Calculated properties

| formula | symmetry | functional | ΔH$_{f}$ [eV atom⁻¹] |
|---|---|---|---|
| CaCuAu | C2/m | r²SCAN | -0.49 |
| NiCo | C2/m | r²SCAN | 0.01 |
| AlCrP | I4mm | r²SCAN | -0.31 |
| Mg4Cu2Zn3 | C2/m | r²SCAN | -0.08 |
| SnCo$_{2}$Sc$_{2}$ | Immm | r²SCAN | -0.38 |
| Rb5NbO4F2 | Amm2 | r²SCAN | -2.51 |
| PbSrRb$_{2}$Br$_{6}$ | P2$_{1}$/c | r2SCAN+rVV10 | -1.84 |
| CuCm$_{2}$O$_{4}$ | I4/mmm | r2SCAN+U | -2.80 |
| EuSr$_{2}$AsCl$_{3}$ | P4/mmm | r2SCAN+rVV10 | -2.36 |
| InZr4S8 | R-3m | r2SCAN+rVV10 | -1.64 |
| AlIrTaLi | F$\bar{4}$3m | r²SCAN | -0.75 |
| La2Rh4P3 | I-4m2 | r²SCAN | -1.24 |
| SnK$_{4}$Cl$_{6}$ | R$\bar{3}$c | r2SCAN+rVV10 | -1.99 |
| CoPdPt2 | R3m | r²SCAN | -0.09 |
| ScCaTe$_{2}$ | R$\bar{3}$m | r2SCAN+rVV10 | -1.58 |
| C14H8Cl2N4 | P21/c | r2SCAN+rVV10 | 0.11 |
| NiFe$_{4}$Zr | F$\bar{4}$3m | r²SCAN | -0.03 |
| InAu$_{5}$Ba$_{12}$ | Immm | r²SCAN | -0.52 |
| SnAu$_{6}$Y | C2/m | r²SCAN | -0.37 |
| Zr3IrCu2Al3 | P-62m | r²SCAN | -0.67 |
| SrFe$_{2}$(PO$_{4}$)$_{2}$·2H$_{2}$O | C2/m | r2SCAN+U | -2.06 |
| PdIrNb$_{14}$ | Cmmm | r²SCAN | -0.14 |
| ZnAgSc$_{2}$ | Fm$\bar{3}$m | r²SCAN | -0.33 |
| Ce5ThS6 | C2/m | r²SCAN | -2.29 |
| IrY$_{4}$Te$_{2}$Se | P2/m | r2SCAN+rVV10 | -1.54 |
| SrTlF$_{5}$ | C2/c | r²SCAN | -2.92 |
| Pt$_{2}$SrSi | P6$_{2}$22 | r²SCAN | -1.06 |
| Ga$_{2}$IrMgSr$_{2}$ | Ibam | r²SCAN | -0.43 |
| Y$_{4}$CAsSe$_{2}$ | P2/m | r²SCAN | -1.67 |
| TlCrO4Br | C2/m | r²SCAN | -1.28 |
| CsAg2VO4 | I-42m | r²SCAN | -1.62 |
| WMo3Se2S6 | P-6m2 | r2SCAN+rVV10 | -0.89 |